Computed values

compound & space group & system & method & remark & result \\
\hline
w-aluminium nitride & - & (Ge_Al–Ti_Al) defect complex, charge -2, atom: Ti with 4 N at 1.89 to 2.33 Å and 1 Ge at 2.40 Å, part of the defect & r2SCAN & - & ground-state q_Bader(Ti) 1.59 e \\
clean (0001) surface of titanium & - & surface Ti atom (bonded to 2 H and 9 Ti, and to 2 C and Si of the adsorbate; 0.5 Å above the adsorbate-free surface's top heavy atom) beside reacted SiMe3Cl (split into C3H7Si (on Ti), 2 × H (on Ti) and Cl (on Ti)), coverage 0.84 per nm² & r2SCAN on r2SCAN+rVV10 geometries & other products may be lower & Bader atomic charge q(Ti) in the electronic ground state 1.11 e; atoms-in-molecules (AIM) charge on Ti with the core vacancy present and its charge counted 0.64 e \\
Ti_i in a-SiN:H ([H] = 20 at.%) & - & charge +1, mean over cells & r2SCAN & the glass is a bond-switching model; charge or spin leaves the guest in some cells & QTAIM charge of Ti at the transition state of migration 1.53 e; total magnetic moment at the transition state of migration 1 μB; nearest-neighbour distance of Ti at the migration saddle point 1.97 angstrom; network deformation energy of the glass in the activated state of the diffusion hop 4.36 eV \\
bare TiN(100) surface & - & surface Ti atom (bonded to 5 N, and to C of the adsorbate; 0.2 Å above the adsorbate-free surface's top heavy atom) beside the adsorbed product of the step AlMe2Cl → AlMeCl* + Me*, coverage 0.86 per nm² & r2SCAN on r2SCAN+rVV10 geometries & the program warned about the relaxation's electronic state; the product may have lower forms & Bader atomic charge q(Ti) in the electronic ground state 1.94 e; atoms-in-molecules (AIM) charge on Ti with the core vacancy present and its charge counted 1.55 e \\
antiferrodistortive strontium titanium trioxide & - & Os_Ti, charge +4, atom: Ti with 6 O at 1.92 to 2.01 Å, 5.5 Å from the defect & r2SCAN & - & ground-state q_Bader(Ti) 2.31 e; Δq_Bader(Ti) relative to the pristine bulk 0.02 e \\
iridium monosilicide & Pnma, orthorhombic & interstitial Ti (Ti_i) diffusion, axes b < a < c & r2SCAN & - & Bader charge on Ti in the most stable configuration 1.61 e; magnetic moment of Ti in the lowest-energy state 0 μB; ground-state relaxation volume 23.2 Å³; shortest Ti–Ir interatomic distance in the most stable configuration 2.55 angstrom; shortest Ti–Si interatomic distance in the most stable configuration 2.62 angstrom \\
clean (110) surface of tungsten & - & Ti atom (bonded to 4 Cl, and to 4 W of the surface) of intact adsorbed TiCl4, coverage 0.88 per nm² & r2SCAN on r2SCAN+rVV10 geometries & at best metastable, as a reacted form is lower & Bader atomic charge q(Ti) in the electronic ground state 1.50 e; atoms-in-molecules (AIM) charge on Ti with the core vacancy present and its charge counted 1.12 e; extra electrons in the adsorbate's Bader volumes with the core hole relative to the ground state (overestimate of charge transfer) 1.27 \\
bare CoSi2(111), ending in a Si-Co-Si trilayer & - & Ti atom (in I3Ti; bonded to 3 I, and to 4 Si and 3 Co of the surface) of reacted TiI4 (split into I3Ti (on Co and Si) and I (on Co and Si)), coverage 0.91 per nm² & r2SCAN on r2SCAN+rVV10 geometries & other products may be lower & Bader atomic charge q(Ti) in the electronic ground state 1.44 e; atoms-in-molecules (AIM) charge on Ti with the core vacancy present and its charge counted 1.05 e; extra electrons in the adsorbate's Bader volumes with the core hole relative to the ground state (overestimate of charge transfer) 1.28 \\
niobium disilicide & P6_222, hexagonal & vacancy-mediated migration of Ti, on Nb's site, paired with a vacancy of Nb & r2SCAN & - & Bader charge on Ti in the most stable configuration 1.29 e; magnetic moment of Ti in the lowest-energy state 0 μB; ground-state relaxation volume -5.9 Å³; shortest Ti–Si interatomic distance in the most stable configuration 2.59 angstrom; shortest Ti–Nb interatomic distance in the most stable configuration 3.22 angstrom \\
trinickel silicide & Pm-3m, cubic & vacancy-mediated migration of Ti, on Ni's site, paired with a vacancy of Ni & r2SCAN & - & QTAIM (Bader) net atomic charge of Ti at the saddle point 1.42 e; Ti magnetic moment at the saddle point 0 μB; relaxation volume at the saddle point 5.3 Å³; shortest Ti–Ni separation in the transition-state geometry 2.41 angstrom; shortest Ti–Si separation in the transition-state geometry 2.57 angstrom \\
amorphous HfO2 film with Ti3AlC(001) top and bottom electrodes & - & Ti atom (bonded to 1 H at 1.96 Å, 1 O at 2.04 Å, 1 C at 2.12 Å and 3 Al at 2.73 to 3.21 Å; bonded to the added H; in the electrode's outer plane) at interstitial H (0.9 Å outside the electrode's outer plane) in a stack & r2SCAN & one small model of the interface; the stack's own moments are left out & net atomic charge of Ti from Bader analysis of the ground state 1.31 e \\
hydroxylated bixbyite Y2O3(111) surface with 3.1 bridging OH groups per nm² & - & Ti atom (in C6H18N3Ti; bonded to 3 N, and to O of the surface) of the adsorbed product of the step O-H* + Ti(NMe2)4 → O-Ti(NMe2)3* + HNMe2, coverage 0.52 per nm² & r2SCAN on r2SCAN+rVV10 geometries & the product may have lower forms & Bader atomic charge q(Ti) in the electronic ground state 2.06 e \\
α-cristobalite SiO2(101) with 4.9 single silanols per nm² & - & Ti atom (in C9H21O3Ti; bonded to 3 O, and to O of the surface) of the adsorbed product of the step O-SiMe3* + Ti(OiPr)4 → O-Ti(OiPr)3* + SiMe3(OiPr) (earlier: SiMe3(NMe2) binds at O-H and loses NMe2 as HNMe2), coverage 0.61 per nm² & r2SCAN on r2SCAN+rVV10 geometries & the product may have lower forms & Bader atomic charge q(Ti) in the electronic ground state 2.24 e; atoms-in-molecules (AIM) charge on Ti with the core vacancy present and its charge counted 2.03 e; extra electrons in the adsorbate's Bader volumes with the core hole relative to the ground state (overestimate of charge transfer) 0.30 \\
bare anatase TiO2(101) & - & surface Ti atom (bonded to 5 O, and to Cl of the adsorbate; 0.8 Å below the adsorbate-free surface's top heavy atom; one of 3 alike) beside intact adsorbed TiCl4, coverage 0.86 per nm² & r2SCAN on r2SCAN+rVV10 geometries & less sure, as electrons probably drifted into a level that the hole pulls down & atoms-in-molecules (AIM) charge on Ti with the core vacancy present and its charge counted 2.05 e \\